Compound; Symmetry; Case; Method; Average volume per atom [A^3/atom]
orthorhombic SbNbSe4; Cmmm; -; DFT-LDA; 26
orthorhombic ordered TiSi0.5Ge0.5; Pmma; -1% equibiaxial strain in (010); DFT (PBEsol); 17
tetragonal ordered Hf0.5Zr0.5O2; I-4m2; -; r2SCAN meta-GGA; 14
trigonal LiPdGaF6; P-31c; -; DFT (PBEsol); 11
monoclinic InGaBSb3; Cm; -; DFT (PBE); 28
trigonal NaAgCl2; P-3m1; -; PET-MAD-S 1.6 (machine-learned potential); 22
trigonal ordered Sc0.5Al0.5N; P3m1; -; r2SCAN meta-GGA; 12
tetragonal CoNi4Al5; P4/mmm; ε_[100] = +0.5%, uniaxial; EAM (force field); 11